Computed values

| crystal | space group | system | functional | remark | result |
|---|---|---|---|---|---|
| TaV2Rh3Ni6 | No. 12 | +1.5% equibiaxial strain in (100) | r2SCAN | - | calculated band gap 0.00 eV |
| In2NP | No. 156 | ordering with P3m1 symmetry, 12% of pairs unlike | PET-OMat-S (machine-learned potential) | - | cell volume per atom 20.9 Å3/atom |
| C4H15B11Br6Ge | No. 2 | - | mTASK | - | calculated band gap 5.08 eV |
| TaFeN4 | P21212 | on the lattice of FeRuN4 | PBEsol+DMFT | - | max. long-lived d moment (PM state) 0.412 μ_B; largest instantaneous d-shell magnetic moment 1.565 μ_B; quasiparticle mass enhancement 1.416 |
| FeRh2In | No. 123 | - | SCAN+rVV10 | doubtful: it includes the strain energy of another functional's geometry | formation energy -0.36 eV atom⁻¹ |
| PbZn4S3Se2 | No. 119 | - | PET-MAD-S 1.6 (machine-learned potential) | without LO-TO splitting | maximum zone-center phonon frequency (no LO-TO splitting) 315 cm⁻¹ |
| AgCu3Al6 | No. 156 | at the lattice parameters of CoCu3Al6 | PBEsol | - | near-Fermi-level density of states (DOS, window half-width ≈ 0.2 eV) 0.233 states/eV per atom |
| InGa4P4Sb | No. 44 | - | PET-MAD-S 1.6+D3(BJ) (machine-learned potential) | without LO-TO splitting | maximum zone-center phonon frequency (no LO-TO splitting) 382 cm⁻¹ |